First-principles data

Calculations on SrBaNCl [R3m] with HSE06@PBE yield a theoretical energy gap of 2.57 eV.
Calculations on 10H-SiC [P3m1] (uniaxially strained by -2.4% along [0001]) with LAK yield a theoretical energy gap of 2.66 eV. As measured, unstrained SiC (4H, P63mc) has a band gap of 3.3 eV.
Calculations on LiPO3 [R3m] with r²SCAN+D3(BJ) yield a theoretical energy gap of 3.74 eV.
Calculations on InGaSbBi [R3m] (under biaxial strain of +3% in the (10-10) plane) with rSCAN yield a theoretical energy gap of 0.00 eV.